Computed values

When Sc3AsSe3 in #214 is calculated with HSE06, the calculated bandgap is 0.55 eV. When Pa3Ir3Sb4 in #220 is calculated with HSE06, the calculated bandgap is 0.97 eV.